Calculated properties

formula & case & method & remark & indium-115 quadrupolar coupling C_Q [MHz] \\
\hline
a-In–Ga–Zn–O with cation ratio In:Ga:Zn = 10:1:1 & In atom (bonded to 5 O; 3.18 Å from the defect) at an O vacancy holding one H (charge -1; as H on metal; the missing O was bonded to 4 In; nearest metals In at 1.7 Å, In at 1.9 Å, In at 2.6 Å, In at 2.6 Å and In at 4.0 Å) & HSE06 on r2SCAN geometries & such values missed their lab check, which had only other elements; a learned potential made the glass; it may ionize in a larger cell; metals trap two of the electrons, and in HSE06 such forms are almost never as stable as charge +1 & -161 \\